Calculated properties

## ZnGa2SeSTe2 in P1
r2SCAN+D3(BJ)-ATM results
electron band mass: 0.17 m_e

## NaLiZnSe2 in P3m1
PBEsol results
electron band mass: 0.13 m_e

## CsGeSbI6 in P312
r2SCAN results
electron band mass: 0.65 m_e

## Ba5Au2O8 in I4/mmm
SG4 results
electron band mass: 0.57 m_e

## RbCdYBr6 in P312
r2SCAN+D3(BJ)-ATM results
electron band mass: 0.63 m_e

## Ga4SnGe3Se4 in Cm
HISS results
remark: doubtful: the gap is so narrow that the bands may be inverted
electron band mass: 0.07 m_e

## Rb3La3S3Te2Se in Cm
HISS results
remark: doubtful
electron band mass: 0.57 m_e

## NaLiZrF6 in P312
WC results
remark: doubtful
electron band mass: 7.27 m_e

## Rb2CaF4 in I4/mmm
LDA results
electron band mass: 0.51 m_e

## NaLiCd2I6 in Cm
PBEsol+D3 results
electron band mass: 0.30 m_e

## Na3LuI6 in R3
r2SCAN results
remark: doubtful
electron band mass: 1.44 m_e

## Ba3SrSSe3 in Pmmm
rMS-RPBEl results
remark: doubtful
electron band mass: 0.45 m_e

## Na2TlBiBr6 in R3
r2SCAN results
electron band mass: 1.26 m_e

## Al5P2As2Sb in Imm2
MS-PBEl results
electron band mass: 0.36 m_e

## Li6BiSb in Pmmn, 2/2 SL
r2SCAN results
remark: doubtful
electron band mass: 0.35 m_e

## TeAsCl in P3m1
r2SCAN+D3(BJ) results
electron band mass: 0.20 m_e

## CsK3Au2BiSb in Pm
r2SCAN+D4 results
electron band mass: 0.35 m_e

## Be4IrAl in F-43m
r2SCAN results
electron band mass: 0.20 m_e

## Na2GeMoN4 in I-4
PBEsol results
electron band mass: 0.68 m_e

## Zn4SeTe3 in Pmm2
r2SCAN results
electron band mass: 0.12 m_e

## YNaOS in R-3m
GAM results
electron band mass: 0.43 m_e

## Na2CdSiSe2Te2 in C2
PBEsol+D3 results
electron band mass: 0.15 m_e

## Cu3Sc2AlO6 in C2/m
r2SCAN results
remark: doubtful
electron band mass: 1.02 m_e

## LaLuS2F2 in C2/m
r2SCAN+D4 results
electron band mass: 0.47 m_e

## Al5N3O3 in Pmm2
r2SCAN results
remark: doubtful
electron band mass: 0.53 m_e

## SbLaO3 in R3m
PBEsol results
electron band mass: 0.79 m_e

## Sc2OSeF2 in R-3m
PBEsol results
electron band mass: 1.26 m_e

## BeZnSi2Sb3P in P1
PBEsol results
electron band mass: 0.42 m_e

## CsAcF4 in P4/mmm
TASK results
electron band mass: 0.94 m_e

## K2MgZnAs2 in P-4m2
PBEsol results
electron band mass: 0.10 m_e

## ZnBi2ZrO6 in R3
r2SCAN results
electron band mass: 0.66 m_e

## BaCa2Bi2 in P-3m1
WC results
remark: doubtful
electron band mass: 0.49 m_e